Computed values

trigonal CrInTeO₆ (space group #163), (0001) facet | r²SCAN+U | E_ads(NH₃) on a metal or metalloid ion -1.72 eV
orthorhombic strontium rhodium oxide (SrRh₂O₄) (space group #62), (100) facet, on: cation | DFT-r2SCAN | E_ads(NH₃) on a metal or metalloid ion -1.60 eV
orthorhombic palladium titanium oxide (PdTi₁₁O₂₄) (space group #47), (100) facet, on: cation | r²SCAN+U | E_ads(NH₃) on a metal or metalloid ion -1.25 eV
Hf7ZrO16 (space group P-1), (11-3) surface | DFT-r2SCAN | E_ads(NH₃) on a metal or metalloid ion -1.28 eV
wurtzite CdO (space group #186), (101̄0) facet, on: cation | DFT-r2SCAN (remark: with the NH3 split) | E_ads(NH₃) on a metal or metalloid ion -1.10 eV
rhombohedral nickel platinum oxide (NiPtO₃) (space group #148), (011̄2) facet, on: cation, u: Ni 6 | r²SCAN+U with 6 eV on Ni | E_ads(NH₃) on a metal or metalloid ion -2.46 eV